1. HoFe3Ge2 (space group P63/mmc): r²SCAN average formation energy E_f for a vacancy set 1.34 eV
2. Na2Pb2S3 (space group P-3m1): r2SCAN+rVV10 mean atomic volume 24.8 Å³ per atom
3. Ca3AgV4(PO4)8 (space group C2/m): r2SCAN+U shear elastic modulus 51 GPa, elastic modulus 126 GPa
4. CaCoO3 (space group Cmcm): r²SCAN (remark: the magnetic order is undecided) largest atomic magnetic moment 0.66 Bohr magnetons, saturation magnetization 0.24 T, modulus of the electron spin polarization P(E_F) 100 %, energy of the lowest non-ferromagnetic order relative to the ferromagnetic state 3 meV per magnetic atom